Simulation summary

We ran vdW-DF2 on BaAg$_{2}$Se$_{2}$ in P-3m1 (cell parameters taken from SrAg$_{2}$Se$_{2}$) (remark: without LO-TO splitting) and found that its top zone-centre optical mode is 152 cm⁻¹. When InGaAsSb in Cc is calculated with PET-OMAD-S (machine-learned potential), the average volume per atom is 28 Å3/atom. We ran DFT-LDA on Y$_{2}$ZrIr$_{3}$ in P-3m1 and found that its formation energy is -0.8 eV atom⁻¹. When LuCuNO in P4/mmm is calculated with r2SCAN+rVV10, the average volume per atom is 12 Å3/atom. We ran GGA-PBEsol on CdAlSbO in Cm and found that its average volume per atom is 22 Å3/atom. When In4NP3 in R3m (+3% biaxial strain in the (0001) plane, other dimensions held) is calculated with GGA-PBEsol (remark: without LO-TO splitting), the top zone-centre optical mode is 476 cm⁻¹. We ran GGA-PBEsol on RbLiTl$_{2}$BrCl$_{3}$ in Pm (remark: without LO-TO splitting) and found that its top zone-centre optical mode is 347 cm⁻¹. We ran GGA-PBEsol on Ba2ZnF6 in P-3m1 (+1.5% uniaxial strain along [0001]) and found that its elastic strain energy is 0.792 meV/atom and its uniaxial stress (+ tensile, − compressive) is 1.179 GPa. We ran r²SCAN on NaLaGeO4 in P4/nmm (on the lattice of NaLaHfO4) and found that its lowest q = 0 optical phonon frequency ν$_{opt}$ (minus sign if imaginary) is -68.72 cm⁻¹. When In3Ga2P2Sb3 in C2 is calculated with HISS, the theoretical E$_{g}$^dir is 1.299 eV and the hole effective mass (harmonic mean over directions) is 0.147 m_0. We ran r2SCAN0 on InGaAlVAs4 in Pm (+2.4% uniaxial strain along [100]) and found that its largest atomic spin magnetic moment is 2.019 μB, its elastic strain energy is 3.989 meV/atom and its uniaxial stress (+ tensile, − compressive) is 2.215 GPa. We ran optB88-vdW on HfIrSn in F-43m and found that its lowest q = 0 optical phonon frequency ν$_{opt}$ (minus sign if imaginary) is 135.6 cm⁻¹.